HISS predicts that a •N≡Ga2Al dangling bond with an added H, near the interface of Si$_{3}$N$_{4}$ on polar-face Al$_{0.25}$Ga$_{0.75}$N (1.1 Å into the Al$_{0.25}$Ga$_{0.75}$N from its (000$\bar{1}$) nitrogen-face interface with Si$_{3}$N$_{4}$ (interface 2)) (remark: one site in one model; a lower structure may be missing; not checked against measurements) has a passivation reaction energy (negative if exothermic) exchanging atoms with H2 molecules (Fermi level at mid-gap of Al0.25Ga0.75N) of -2.33 eV.